DFT results

Compound & System & Functional & Remark & Reaction energy (each species adsorbed separately) [eV] \\
\hline
Si$_{2}$H$_{6}$* dissociation to SiH$_{3}$SiH$_{2}$* + H* on O/Ru(0001) with 11.8 O atoms/nm² & lateral cell area: 1.02 nm² & rev-vdW-DF2 & not checked against measurements; it may split as it lands & -0.67 \\